When MnFeCo5 (P2/m, monoclinic) is calculated with MEAM (force field), the volume per atom is 11.3 Å3/atom. We ran PET-OMat-S (machine-learned potential) on Ni3PtAg2Cu2Al8 (Fmm2) and found that its volume per atom is 14.1 Å3/atom. When MgVGe (P4/nmm, tetragonal) is calculated with MACE-MPA-0 (machine-learned potential), the volume per atom is 16.8 Å3/atom. When LiFePb2O6 (R3, rhombohedral) is calculated with DFT (PBEsol), the volume per atom is 11.4 Å3/atom. We ran DFT (PBEsol) on Ge2Bi2Se5 (Cm) and found that its volume per atom is 26.4 Å3/atom. We ran r²SCAN+D3(BJ) on PtV2S6 (C2/m, monoclinic) and found that its volume per atom is 17.4 Å3/atom. When Ga3N2P (P31m, trigonal) is calculated with HSE06 hybrid DFT, the volume per atom is 14.0 Å3/atom. When W5TaMo3 (Imm2) is calculated with MACE-MPA-0 (machine-learned potential), the volume per atom is 16.1 Å3/atom.